## Ag at the Σ3 (112)[1-10] symmetric tilt grain boundary in fcc Rh, 1.41 solute atoms per nm²
r²SCAN results
remark: this method missed its lab check
impurity segregation energy at its preferred segregation site, relative to its preferred site in bulk rhodium (negative if bound): -0.38 eV